Calculated properties

We ran GGA-PBE on DyFe₃B in Imma and found that its formation energy is -0.15 eV/atom.
We ran DFT-LDA on NiAsS₃ in C2/m (remark: doubtful: it includes the strain energy of another functional's geometry) and found that its formation energy is -0.24 eV/atom.
When Ta₄GaTe₄Se₄ in F-43m is calculated with GGA-PBE, the formation energy is -0.58 eV/atom.
When YNbSi4 in I4/mmm is calculated with GGA-PBE, the formation energy is -0.10 eV/atom.
When Sc₂Ge₂Te₅ in P-3m1 is calculated with r²SCAN (remark: doubtful: it includes the strain energy of another functional's geometry), the formation energy is -0.76 eV/atom.
When LaPd₂As₂ in P4/mmm is calculated with r²SCAN, the formation energy is -0.95 eV/atom.
When PdCuSn₈ in C222 is calculated with GGA-PBE, the formation energy is -0.10 eV/atom.
When CuCoP in P-62m is calculated with SevenNet-l3i5 (machine-learned potential) (remark: doubtful: it relaxed to a cell whose proportions differ from the given one's by over 8%), the formation energy is -0.11 eV/atom.
We ran SevenNet-l3i5 (machine-learned potential) on LiScHfZrO6 in I-4 and found that its formation energy is -3.02 eV/atom.
When RuScAl₂O₆ in R3 is calculated with revPBE (remark: doubtful: it includes the strain energy of another functional's geometry), the formation energy is -2.28 eV/atom.
When TlGeI₃ in Cmcm is calculated with r²SCAN, the formation energy is -0.62 eV/atom.
We ran PET-OMat-S (machine-learned potential) on Ga₂Al₃N₅ in R3m and found that its formation energy is -1.07 eV/atom.
When ZrVN₂ in P-3m1 is calculated with SevenNet-l3i5 (machine-learned potential), the formation energy is -1.11 eV/atom.
When YScN₂ in Cm is calculated with GGA-PBE, the formation energy is -1.77 eV/atom.
We ran r²SCAN+D3(BJ)-ATM+SOC on an isolated sheet of WMoS₂Se₂ (remark: doubtful: it includes the strain energy of another functional's geometry) and found that its formation energy is -0.78 eV/atom.
When Hf2Zr5N7 in C2/m is calculated with LAK (remark: doubtful: it includes the strain energy of another functional's geometry), the formation energy is -1.81 eV/atom.
We ran PBE+U on SrMnOF4 in Fdd2 and found that its formation energy is -3.00 eV/atom.
We ran GGA-PBEsol on PdPtI₄ in Pc and found that its formation energy is -0.40 eV/atom.
We ran GGA-PBEsol on NbMo₃N₄ in P-6m2 and found that its formation energy is -0.77 eV/atom.
When Sr3ZrTiO7 in I4mm is calculated with GGA-PBEsol, the formation energy is -3.23 eV/atom.
We ran GGA-PBE on MgTi₄O₈ in R-3m (remark: doubtful: it includes the strain energy of another functional's geometry) and found that its formation energy is -2.86 eV/atom.
When GeSi₇ in Cm (starting from the P1 structure) is calculated with GGA-PBEsol, the formation energy is 0.01 eV/atom.
When TaSiC2 in P3m1 (P3m1 order with 38% unlike pairs) is calculated with r²SCAN (remark: doubtful: it includes the strain energy of another functional's geometry), the formation energy is -0.04 eV/atom.
We ran MS2 on rutile germanium oxide (remark: doubtful: it includes the strain energy of another functional's geometry) and found that its formation energy is -1.72 eV/atom. As measured, it has a formation enthalpy of -138.66 kcal/mol (tetragonal, 298 K, fluorine bomb calorimetry).